Simulation summary

1. hydroxylated (010) surface of β-Ga2O3 with terminal and bridging OH densities of 5.8 and 5.8 nm⁻², respectively, reaction O-H* + InMe2(dmp) → O-InMe(dmp)* + CH4 (first ligand exchange; dmp = 3-dimethylaminopropyl), surface supercell of 1.37 nm²: transition-state theory on rev-vdW-DF2//r²SCAN+rVV10 (remark: r2SCAN+rVV10 missed its lab check on barriers; a higher saddle may lie on the way; a lower path may exist) log10 k_ads→TS (k in s⁻¹) at 100 °C 5.5, log10 k_ads→TS (k in s⁻¹) at 200 °C 6.9, log10 k_ads→TS (k in s⁻¹) at 300 °C 7.8, log10 k_ads→TS (k in s⁻¹) at 400 °C 8.4
2. otherwise clean Si(001) 2×1 surface with one substitutional C atom dimerised with the first atom, reaction H* + H* → H2(g) (recombinative desorption) at neighbouring atoms of two dimers in one row (Si-H and Si-H), surface supercell of 2.36 nm²: transition-state theory on HSE06-D3(BJ)//r²SCAN+rVV10 (remark: r2SCAN+rVV10 missed its lab check on barriers) log₁₀ of the first-order rate constant for barrier crossing at 400 °C, in s⁻¹ -2.1, log₁₀ of the first-order rate constant for barrier crossing at 600 °C, in s⁻¹ 1.5, log₁₀ of the first-order rate constant for barrier crossing at 800 °C, in s⁻¹ 3.7, log₁₀ of the first-order rate constant for barrier crossing at 1000 °C, in s⁻¹ 5.2